Calculated properties

Formula & Symmetry & Functional & Average Cu-site bond length (5 nearest neighbors) [angstrom] \\
\hline
Cu$_{2}$MoO$_{4}$ & C2/c & r2SCAN & 2.300 \\